According to LDA, a neutral chlorine-site vacancy (VCl) (site 3 of 3) in a sheet of Cl₇Nb₃Te (calculated in a cell of 33 atoms) (remark: doubtful) has an E_vac − E_VBM of 5.14 eV.

According to PBEsol+D3(BJ), a nanosheet of gamma-indium monoselenide (space group R3m) (1 ML) has an E_vac − E_VBM of 5.97 eV.

At the HSE level, the (11-20) surface of Cs2PtF6 (space group P-3m1) (12.4 Å film) shows an E_vac − E_VBM of 7.51 eV.

At the MGGAC level, the (010) surface plane of Mg₃Se₂Te (space group Cc) (19.4 Å thick film) shows an E_vac − E_VBM of 6.70 eV.